According to r2SCAN+rVV10, Y$_2$Sc$_2$ZrP$_3$ (space group I4mm, tetragonal) (remark: the magnetic order is undecided) has a net magnetization of 0.00 Bohr magnetons per atom.

At the r2SCAN+rVV10 level, Ga$_2$SiTe (space group I$\bar{4}$2d, tetragonal) shows a net magnetization of 0.00 Bohr magnetons per atom.

At the r2SCAN+U level, BiWO$_4$ (space group Pna2$_1$, orthorhombic) (remark: the magnetic order is undecided) shows a net magnetization of 0.00 Bohr magnetons per atom.

According to DFT (r2SCAN), TlCuCd$_3$Zn$_7$Co$_2$S$_{13}$ (space group Cm, monoclinic) has a net magnetization of 0.00 Bohr magnetons per atom.

At the r2SCAN+rVV10 level, Ti$_3$PtP$_2$ (space group Pm, monoclinic) shows a net magnetization of 0.02 Bohr magnetons per atom.

According to DFT (r2SCAN), BeGa$_2$GeN$_4$ (space group P3m1, trigonal) has a net magnetization of 0.00 Bohr magnetons per atom.

At the DFT (r2SCAN) level, CaY$_3$Co$_4$C$_4$ (space group P$\bar{4}$2m, tetragonal) shows a net magnetization of 0.00 Bohr magnetons per atom.

At the DFT (r2SCAN) level, Cr$_3$Mn$_3$In$_2$ (space group P$\bar{4}$m2, tetragonal) shows a net magnetization of 1.01 Bohr magnetons per atom.

According to DFT (r2SCAN), MoBe$_{12}$ (space group I4/mmm, tetragonal) has a net magnetization of 0.00 Bohr magnetons per atom.

At the r2SCAN+U level, Cu$_2$ZnO$_3$ (space group F222, orthorhombic) shows a net magnetization of 0.00 Bohr magnetons per atom.

According to DFT (r2SCAN), Ni$_9$Rh$_4$In$_3$ (space group P$\bar{4}$3m, cubic) has a net magnetization of 0.41 Bohr magnetons per atom.

According to r2SCAN+rVV10, V$_2$MoO$_8$ (space group Pmmn, orthorhombic) has a net magnetization of 0.00 Bohr magnetons per atom.

At the r2SCAN+rVV10 level, CuAg$_2$P (space group I4/mmm, tetragonal) shows a net magnetization of 0.00 Bohr magnetons per atom.

At the DFT (r2SCAN) level, Y$_7$B$_3$ (space group P2$_1$/m, monoclinic) (remark: the magnetic order is undecided) shows a net magnetization of 0.24 Bohr magnetons per atom.

At the DFT (r2SCAN) level, K$_3$LiMgMn$_2$Zn$_7$InP$_9$ (space group Cm, monoclinic) shows a net magnetization of 0.00 Bohr magnetons per atom.

At the DFT (r2SCAN) level, Sc$_4$MgSi$_2$ (space group P$\bar{1}$, triclinic) (remark: the magnetic order is undecided) shows a net magnetization of 0.00 Bohr magnetons per atom.

At the vdW-DF-cx level, PdS2O7 (space group I4/m) shows a net magnetization of 0.00 Bohr magnetons per atom.

According to rev-vdW-DF2, Hf$_3$Te$_7$ (space group P$\bar{3}$, trigonal) has a net magnetization of 0.00 Bohr magnetons per atom.

At the r2SCAN+rVV10 level, Y2FeS5 (space group P21/c) shows a net magnetization of 0.00 Bohr magnetons per atom.

According to DFT (r2SCAN), BaFeTe3 (space group P21/c) has a net magnetization of 0.00 Bohr magnetons per atom.

At the DFT (r2SCAN) level, InThMo$_2$N$_5$ (space group P2$_1$/m, monoclinic) shows a net magnetization of 0.00 Bohr magnetons per atom.

At the r2SCAN+rVV10 level, Sn$_3$O$_5$ (space group Pmn2$_1$, orthorhombic) shows a net magnetization of 0.00 Bohr magnetons per atom.

According to DFT (r2SCAN), NaPbNdIrO$_6$ (space group P2$_1$, monoclinic) (remark: 4f moments left out) has a net magnetization of 0.00 Bohr magnetons per atom.

According to r2SCAN+rVV10, Cr4Sb2P3 (space group P21) has a net magnetization of 0.00 Bohr magnetons per atom.